Computed values

| crystal | space group | functional | result |
|---|---|---|---|
| Cu₁₆Cd₈Sn₇ReTe₁₆S₁₆ | Fmm2 | r2SCAN+rVV10 | theoretical density 5.74 g/cm^3; ΔE vs. competing phases 91 meV per atom; cohesive energy Ec 3.41 eV/atom |
| Ag₂MgGeSe₄ | I4̄ | DFT-HSE06 | calculated energy gap 1.56 eV |
| Li₅Zn₂Ge₂ | P3̄m1 | DFT-r2SCAN | enthalpy of formation -0.37 eV/atom |
| TiMoN2 | P4/mmm | DFT-r2SCAN | G-modulus 138 GPa; Young's modulus of elasticity 358 GPa |